Simulation summary

With DFT-LDA, we obtain for As replacing Sn in Ge3 Si3 Sn2 (Amm2) (site fraction 1/8) a computed HOMO-LUMO energy gap ΔE_HL of 0.000 eV.
Calculations on S substituting for O in beta-PbO2 (P42/mnm) (1 in 16) with r2SCAN meta-GGA yield a computed HOMO-LUMO energy gap ΔE_HL of 0.192 eV.
Calculations on lead monoselenide (PbSe) (P3̄m1) with mBEEF yield a computed HOMO-LUMO energy gap ΔE_HL of 0.153 eV.
Calculations on Hg replacing Ag in Ag1 As2 Ga3 Se2 (P4̄m2) (site fraction 1/4) with DFT (PBEsol) yield a computed HOMO-LUMO energy gap ΔE_HL of 0.000 eV.
With HSE06 hybrid DFT, we obtain for a neutral vacant Sn site (next to 4 Ge) in Ge3 Sn1 (C2/m) (32-atom simulation cell) a computed HOMO-LUMO energy gap ΔE_HL of 0.000 eV.
Calculations on Ba substituting for Nb in NbTe4 (C2/c) (1 in 6) with AM05 yield a computed HOMO-LUMO energy gap ΔE_HL of 0.000 eV.
Calculations on Ga4 In2 P5 Sb1 (Cm) with r2SCAN0 yield a computed HOMO-LUMO energy gap ΔE_HL of 2.278 eV.
With LAK, we obtain for Fe1 Ni1 Sb6 (C2/m) a computed HOMO-LUMO energy gap ΔE_HL of 0.066 eV.
Calculations on Ge replacing As in a sheet of As1 P1 (25% Ge substitution) with DFT-LDA yield a computed HOMO-LUMO energy gap ΔE_HL of 0.000 eV.
Calculations on Ag replacing Ga in Ga2 S2 Te1 (I4₁md) (site fraction 1/12) with HSE06 hybrid DFT yield a computed HOMO-LUMO energy gap ΔE_HL of 1.332 eV.
Calculations on Al3 Ga1 In4 Sb8 (Cm) with rev-vdW-DF2 yield a computed HOMO-LUMO energy gap ΔE_HL of 0.133 eV.
With DFT (PBEsol), we obtain for Ge7 Si4 Sn1 (Pm) a computed HOMO-LUMO energy gap ΔE_HL of 0.000 eV.
Calculations on Rb replacing K in Cl4 F2 K2 Ru1 (C2/m) (site fraction 1/8) with HSE06 hybrid DFT yield a computed HOMO-LUMO energy gap ΔE_HL of 2.227 eV, a total spin moment m_s of the cell of 8 Bohr magnetons and a highest spin magnetic moment among all atomic sites of 1.344 Bohr magnetons.
With DFT (PBEsol), we obtain for Tl replacing Hg in Hg1 Mg1 Se3 Zn1 (P3m1) (site fraction 1/4) (remark: doubtful: the moment doesn't fit the electron count, so bands are partly filled on this k-mesh) a computed HOMO-LUMO energy gap ΔE_HL of 0.000 eV.
With DFT (PBEsol), we obtain for Se replacing Si in FeSi-type ruthenium monosilicide (site fraction 1/16) a computed HOMO-LUMO energy gap ΔE_HL of 0.000 eV.
With HSE06+D3(BJ), we obtain for a neutral vacant Y site in C1 I2 Y2 (P3̄m1) (45-atom simulation cell) a computed HOMO-LUMO energy gap ΔE_HL of 0.617 eV and a total spin moment m_s of the cell of 3 Bohr magnetons.
With DFT-LDA, we obtain for Bi replacing S (site 2 of 2) in lanthanum(III) sulfide (La₂S₃) (C2/m) (16.7% Bi substitution) a computed HOMO-LUMO energy gap ΔE_HL of 0.000 eV.
Calculations on a neutral Cu interstitial defect in Hf1 S8 Sn2 Zr1 (P2/m) (24-atom simulation cell) with r2SCAN0 yield a computed HOMO-LUMO energy gap ΔE_HL of 0.000 eV.
With PBE0, we obtain for Be on a lattice site (6-fold site) in α-elemental boron (R3̄m) (site fraction 1/48) a computed HOMO-LUMO energy gap ΔE_HL of 1.207 eV, a total spin moment m_s of the cell of 1 Bohr magnetons and a highest spin magnetic moment among all atomic sites of 0.254 Bohr magnetons.
With HSE06 hybrid DFT, we obtain for Cr replacing Si in SrSi2-type barium silicide (site fraction 1/16) a computed HOMO-LUMO energy gap ΔE_HL of 0.000 eV and a highest spin magnetic moment among all atomic sites of 3.916 Bohr magnetons.
With r2SCAN0, we obtain for a neutral vacant Al site (site 1 of 2) in Al2 Nb1 O8 Ta1 (Cm) (36-atom simulation cell) a computed HOMO-LUMO energy gap ΔE_HL of 3.294 eV, a total spin moment m_s of the cell of 3 Bohr magnetons and a highest spin magnetic moment among all atomic sites of 0.795 Bohr magnetons.
With HSE06 hybrid DFT, we obtain for Zr replacing Mo in epsilon-molybdic oxide (site fraction 1/8) a computed HOMO-LUMO energy gap ΔE_HL of 1.544 eV, a total spin moment m_s of the cell of 2 Bohr magnetons and a highest spin magnetic moment among all atomic sites of 1.637 Bohr magnetons.
With DFT (PBEsol), we obtain for Cd replacing In (next to 4 As) in As4 In5 N1 (I4̄) (site fraction 1/20) a computed HOMO-LUMO energy gap ΔE_HL of 0.000 eV.
With SCAN0, we obtain for Mn substituting for Cu in 2H-CuAlO2 (P63/mmc) (1 in 8) a computed HOMO-LUMO energy gap ΔE_HL of 1.456 eV, a total spin moment m_s of the cell of 4 Bohr magnetons and a highest spin magnetic moment among all atomic sites of 4.095 Bohr magnetons.